Calculated properties

At the HSE06 on r²SCAN geometries level, a Zn atom (bonded to 5 O at 1.94 to 2.28 Å) in amorphous In-Ga-Zn oxide (In:Ga:Zn = 1:3:6) (defect-free, quenched sample 5) (remark: such values missed their lab check; a learned potential made the glass) shows a ⁶⁷Zn quadrupole coupling C_Q (eQV_zz/h) of -20.7 MHz.

At the r²SCAN level, a Zn atom (bonded to 4 O at 1.92 to 2.05 Å) in amorphous indium zinc oxide with an atomic In:Zn ratio of 2:1 (defect-free, quenched sample 8) (remark: such values missed their lab check; a learned potential made the glass) shows a ⁶⁷Zn quadrupole coupling C_Q (eQV_zz/h) of 24.6 MHz and an electric-field-gradient (EFG) asymmetry η of 0.26.

At the r²SCAN level, a Zn atom (bonded to 4 O; 2.50 Å from the defect) at interstitial H (charge -1; as a hydroxyl; nearest metals Zn at 2.5 Å, Zn at 2.6 Å, Zn at 2.7 Å, Zn at 2.8 Å and Zn at 2.9 Å) in amorphous In-Zn oxide (In:Zn = 1:2) (remark: such values missed their lab check; a learned potential made the glass; it may ionize in a larger cell; metals trap two of the electrons, and in HSE06 such forms are almost never as stable as charge +1; includes a lasting rearrangement of the glass) shows a ⁶⁷Zn quadrupole coupling C_Q (eQV_zz/h) of 25.4 MHz and an electric-field-gradient (EFG) asymmetry η of 0.84.

According to HSE06 on r²SCAN geometries, a Zn atom (bonded to 4 O; 2.69 Å from the defect) at interstitial H (charge -1; as a hydroxyl; nearest metals Ga at 2.3 Å, Zn at 2.6 Å, Zn at 2.7 Å, Ga at 2.7 Å and Ga at 3.4 Å) in amorphous Ga-Zn oxide (Ga:Zn = 1:5) (remark: such values missed their lab check; a learned potential made the glass; metals trap two of the electrons, and in HSE06 such forms are almost never as stable as charge +1; the sign means little, as η is near 1) has a ⁶⁷Zn quadrupole coupling C_Q (eQV_zz/h) of 23.9 MHz.